First-principles data

| Crystal | Space group | System | Functional | Remark | E_f [eV] |
|---|---|---|---|---|---|
| In3Ga3WO12 | R3 | neutral Ga-on-In antisite defect, 38-site supercell, all Δμ = 0 relative to the elemental phases | r2SCAN | - | -0.14 |
| Sc3Pd2Ge4 | C2/m | neutral Sc vacancy (13-fold site), 27-atom cell, from the pure elements | HSE06 | doubtful: it includes the strain energy of another functional's geometry | 3.59 |
| MgZn5S3Te3 | P3m1 | neutral Zn vacancy (site 1 of 5), 36-site supercell, all Δμ = 0 relative to the elemental phases | MACE-MPA-0 (machine-learned potential) | - | 2.19 |
| Al7P3As4 | R3m | neutral P vacancy (site 1 of 3), 56-site supercell, all Δμ = 0 relative to the elemental phases | PET-OMat-S (machine-learned potential) | - | 3.84 |
| ordered Sn0.25Si0.25Ge0.5 | Amm2 | neutral Sn vacancy (next to 4 Ge), 32-site supercell, all Δμ = 0 relative to the elemental phases | r2SCAN | doubtful: the cell, or its vacuum, may be too small for this result | 2.50 |
| Y2ZrZn3 | P-3m1 | neutral Zr-on-Zn antisite defect (8-fold site), 36-site supercell, all Δμ = 0 relative to the elemental phases | r2SCAN+SOC | - | 1.77 |
| Ca3LaNi8 | R3m | neutral Ni vacancy (site 2 of 4), 36-site supercell, all Δμ = 0 relative to the elemental phases | LDA | doubtful: it includes the strain energy of another functional's geometry | 1.55 |
| Ir4NiCuGa2 | P4/mmm | neutral Cu vacancy, 32-site supercell, all Δμ = 0 relative to the elemental phases | MACE-MPA-0 (machine-learned potential) | - | 0.87 |
| Cu2SnS2Se | Cm | neutral Sn vacancy, 36-atom cell, from the pure elements | SCAN | doubtful: it includes the strain energy of another functional's geometry | 1.81 |
| YFeC | P4_2/mmc | neutral C vacancy, 24-site supercell, all Δμ = 0 relative to the elemental phases | MACE-MPA-0 (machine-learned potential) | - | 1.09 |
| TaFePt14 | P4/mmm | neutral Pt vacancy (site 3 of 5), 32-site supercell, all Δμ = 0 relative to the elemental phases | r2SCAN | - | 1.82 |
| Mg3S2Se | Cc | neutral Mg vacancy (site 2 of 3), 72-site supercell, all Δμ = 0 relative to the elemental phases | PBEsol | - | 6.01 |